Simulation summary

1. Lu6O3N2 (C2/m), +1.5% biaxial strain in the (100) plane: r2SCAN+SOC electronic density of states near the Fermi level (within about 0.4 eV) 0.337 states/eV per atom
2. Au4Li4Ge (I4/mmm): r²SCAN formation energy -0.36 eV per atom
3. Pb7HgSe7Te (P3m1): PBEsol formation energy -0.32 eV per atom
4. ZnGaAlS4 (I-4): HSE06@PBE calculated minimum direct band gap 4.014 eV
5. rubidium dibromoiodate (R-3m): HSE06 me* 0.76 m_e
6. NiAs-type NbS (P63/mmc): HLE17 electronic density of states near the Fermi level (within about 0.2 eV) 0.745 states/eV per atom, average Fermi velocity 4.868 10⁵ m/s
7. MnCo7 (Fm-3m), -1% biaxial strain in the (110) plane: PBEsol (remark: doubtful) mean in-plane normal stress in the tension-positive convention -4.212 GPa
8. LiVOsSn (F-43m): PBEsol atomic volume 14.6 A^3/atom